[HSE06+D3] triclinic C12H7NO3 (P-1): theoretical bandgap = 2.99 eV
[r2SCAN meta-GGA] BeHgZn3Se5 (C2), Imm2 order with 20% unlike pairs: ΔE relative to the Imm2 ordered structure (40% unlike pairs) = -1.551 meV per atom